Calculated properties

HISS predicts that an interfacial O vacancy in the SiO2/Si(001) model 3 (within a-SiO2, 5.6 Å beyond interface 1, first shell of 2 Si) (remark: one site in one model; shallow levels aren't counted) has a stable charge state throughout the Si band gap of 0.00 e.